Simulation summary

Crystal; System; Theory; Remark; Effective coordination of O atoms; Average bond length of O [Å]
antipolar Pbca-Hf0.5Zr0.5O2 with 3.12% of the host cations replaced by calcium and 1.56% of the oxygen sites left vacant to compensate; on a (111) polar-phase template at -3% epitaxial strain, in its own energetically favored orientation, one Zr16Hf15CaO63 quasirandom configuration; r²SCAN+rVV10; -; 3.4; 2.118
polar orthorhombic (Pca21) Hf0.5Zr0.5O2 with Pb on 3.12% of the cation sites and compensating vacancies on 1.56% of the O sites; stress-free, one quasi-random Zr16Hf15PbO63 cell; r²SCAN+rVV10; -; 3.4; 2.137
monoclinic HfO2 of space group P21/c doped with La (3.12% of cation sites) and Gd (3.12% of cation sites), compensated by vacancies on 1.56% of O sites; stress-free, Hf30LaGdO63 SQS supercell, one configuration; r²SCAN+rVV10; -; 3.4; 2.132
polar orthorhombic Hf0.5Zr0.5O2 (space group 29) with a cation-site Ce fraction of 6.25%; (111) thin film under +2% biaxial strain, one quasirandom Hf15Zr15Ce2O64 supercell; r²SCAN+rVV10; -; 3.3; 2.156
polar orthorhombic Hf0.5Zr0.5O2 (space group 29) with a cation-site Ti fraction of 6.25%; (111) thin film under 0% biaxial strain, one quasirandom Hf15Zr15Ti2O64 supercell; r²SCAN+rVV10; -; 3.4; 2.125
HfO2 with the monoclinic P21/c structure and dual cation substitution by Y (12.5%) and Ta (12.5%); stress-free, Hf24Y4Ta4O64 SQS supercell, one configuration; r²SCAN+rVV10; -; 3.4; 2.125
polar orthorhombic Hf0.5Zr0.5O2 (space group 29) with cation-site Sc at 6.25% and compensating O vacancies on 1.56% of the O sublattice; on a (001) polar-phase template at +2% epitaxial strain, in its own energetically favored orientation, one Hf15Zr15Sc2O63 quasirandom configuration; r²SCAN+rVV10; -; 3.4; 2.143
polar o-ZrO2 co-doped on the cation sublattice with Y (6.25%) and Nb (6.25%); (001) thin film under +2% biaxial strain, one quasirandom Zr28Y2Nb2O64 supercell; r²SCAN+rVV10; -; 3.2; 2.149
antipolar Pbca HfO2 co-doped with 3.12% Gd and 3.12% Sc on the cation sublattice and charge-compensated by 1.56% vacancies on the O sublattice; stress-free, Hf30GdScO63 SQS supercell, one configuration; r²SCAN+rVV10; -; 3.4; 2.130
HfO2 with the monoclinic P21/c structure and dual cation substitution by Gd (3.12%) and Ta (3.12%); stress-free, Hf30GdTaO64 SQS supercell, one configuration; r²SCAN+rVV10; -; 3.4; 2.127
Sc-doped m-Hf0.5Zr0.5O2 (P21/c), 12.5 cat% Sc, with 3.12% compensating O vacancies; stress-free, Hf14Zr14Sc4O62 SQS supercell, one configuration; r²SCAN+rVV10; -; 3.4; 2.127
antipolar orthorhombic (Pbca) HfO2 with In on 12.5% of the cation sites and Ta on 12.5% of the cation sites; stress-free, one quasi-random Hf24In4Ta4O64 cell; r²SCAN+rVV10; -; 3.4; 2.123
antipolar orthorhombic (Pbca) Hf0.5Zr0.5O2 with Ge on 6.25% of the cation sites; clamped to the polar phase's (001) plane at -1% biaxial strain, in its own lowest orientation, one quasi-random Hf15Zr15Ge2O64 cell; r²SCAN+rVV10; -; 3.4; 2.119
polar orthorhombic (Pca21) ZrO2 with Ga on 6.25% of the cation sites and Ta on 6.25% of the cation sites; stress-free, one quasi-random Zr28Ga2Ta2O64 cell; r²SCAN+rVV10; -; 3.3; 2.123
polar o-HfO2 co-doped on the cation sublattice with Sc (3.12%) and Nb (3.12%); stress-free, Hf30ScNbO64 SQS supercell, one configuration; r²SCAN+rVV10; -; 3.4; 2.127
tetragonal (P42/nmc) Hf0.5Zr0.5O2 with Ti on 18.8% of the cation sites; stress-free, one quasi-random Hf13Zr13Ti6O64 cell; r²SCAN+rVV10; the tetragonal cell is distorted, and is tetragonal only on average; 3.0; 2.079
antipolar Pbca-Hf0.5Zr0.5O2 with 6.25% of the host cations replaced by yttrium and 1.56% of the oxygen sites left vacant to compensate; on a (001) polar-phase template at 0% epitaxial strain, in its own energetically favored orientation, one Hf15Zr15Y2O63 quasirandom configuration; r²SCAN+rVV10; -; 3.4; 2.145
tetragonal P42/nmc phase of HfO2 with Gd (6.25% of cation sites) and Ti (3.12% of cation sites), charge-balanced by vacancies on 1.56% of the O sublattice; stress-free, Hf29Gd2TiO63 SQS supercell, one configuration; r²SCAN+rVV10; -; 3.3; 2.135
antipolar orthorhombic (Pbca) Hf0.5Zr0.5O2 with La on 6.25% of the cation sites and compensating vacancies on 1.56% of the O sites; clamped to the polar phase's (111) plane at +2% biaxial strain, in its own lowest orientation, one quasi-random Hf15Zr15La2O63 cell; r²SCAN+rVV10; -; 3.3; 2.155
polar orthorhombic (Pca21) Hf0.5Zr0.5O2 with La on 12.5% of the cation sites and compensating vacancies on 3.12% of the O sites; (111) film at +2% biaxial strain, one quasi-random Hf14Zr14La4O62 cell; r²SCAN+rVV10; the polar phase is strongly distorted; 3.2; 2.153
ZrO2 with the monoclinic P21/c structure and dual cation substitution by Sc (9.38%) and V (9.38%); stress-free, Zr26Sc3V3O64 SQS supercell, one configuration; r²SCAN+rVV10; -; 3.1; 2.080
polar orthorhombic Hf0.5Zr0.5O2 (space group 29) with cation-site Ba at 3.12% and compensating O vacancies on 1.56% of the O sublattice; stress-free, Zr16Hf15BaO63 SQS supercell, one configuration; r²SCAN+rVV10; -; 3.3; 2.136
monoclinic ZrO2 of space group P21/c doped with Ga (3.12% of cation sites) and Sc (3.12% of cation sites), compensated by vacancies on 1.56% of O sites; stress-free, Zr30GaScO63 SQS supercell, one configuration; r²SCAN+rVV10; -; 3.4; 2.135
Gd,Nb co-doped antipolar orthorhombic Pbca ZrO2 with 12.5% Gd and 12.5% Nb on the cation sites; stress-free, Zr24Gd4Nb4O64 SQS supercell, one configuration; r²SCAN+rVV10; -; 3.3; 2.142
polar orthorhombic (Pca21) Hf0.5Zr0.5O2 with Dy on 6.25% of the cation sites and compensating vacancies on 1.56% of the O sites; stress-free, one quasi-random Hf15Zr15Dy2O63 cell; r²SCAN+rVV10; -; 3.4; 2.140
ZrO2 with the monoclinic P21/c structure and dual cation substitution by Si (6.25%) and Sn (6.25%); stress-free, Zr28Si2Sn2O64 SQS supercell, one configuration; r²SCAN+rVV10; "the monoclinic phase is strongly distorted; a more distorted form of the stress-free monoclinic phase is lower"; 3.0; 2.081
tetragonal (P42/nmc) ZrO2 with La on 3.12% of the cation sites, Al on 3.12% of the cation sites and compensating vacancies on 1.56% of the O sites; stress-free, one quasi-random Zr30LaAlO63 cell; r²SCAN+rVV10; -; 3.2; 2.137
ZrO2 with the monoclinic P21/c structure and dual cation substitution by Si (6.25%) and Ce (6.25%); stress-free, Zr28Si2Ce2O64 SQS supercell, one configuration; r²SCAN+rVV10; the monoclinic phase is strongly distorted; 3.0; 2.084
tetragonal (P42/nmc) Hf0.5Zr0.5O2 with Ce on 9.38% of the cation sites; stress-free, one quasi-random Zr15Hf14Ce3O64 cell; r²SCAN+rVV10; -; 3.4; 2.164
ZrO2 in the tetragonal P42/nmc phase with 6.25% lanthanum and 3.12% molybdenum substitution on the cation sublattice; stress-free, Zr29La2MoO64 SQS supercell, one configuration; r²SCAN+rVV10; -; 3.2; 2.144
layered hexagonal (held flat) GaN with Mg on 2.08% of the cation sites and O on 2.08% of the anion sites; stress-free, one quasi-random Ga47MgN47O cell; r²SCAN+rVV10; -; 3.1; 1.925
ZrO2 with the monoclinic P21/c structure and dual cation substitution by Al (6.25%) and Ta (6.25%); on a (001) polar-phase template at -2% epitaxial strain, in its own energetically favored orientation, one Zr28Al2Ta2O64 quasirandom configuration; r²SCAN+rVV10; -; 3.3; 2.101